Fe₂CoPtNi₂ (space group P4mm) was studied in DFT (r2SCAN), where its net moment equals 1.60 μB/atom.
Within DFT (r2SCAN), TaCoNiGa (space group P4/nmm) is found to have a net moment of 0.31 μB/atom.
V₂Co₄PtGeSi₄ (space group I4mm) (external pressure of 10 GPa) was studied in DFT (r2SCAN), where its net moment equals 0.26 μB/atom.
Within revM06, RaMoF6 (space group R-3m) is found to have a net moment of 0.25 μB/atom.
Li₂SrCrO₄ (space group I-42m) was studied in SCAN, where its net moment equals 0.25 μB/atom.
rhenium hexafluoride (space group P-31m) was studied in EV93, where its net moment equals 0.14 μB/atom.
LuVBiO (space group Pmma) was studied in SCAN+rVV10, where its net moment equals 0.00 μB/atom.
Within SCAN+rVV10, MoGeO4 (space group Pmmm) is found to have a net moment of 0.21 μB/atom.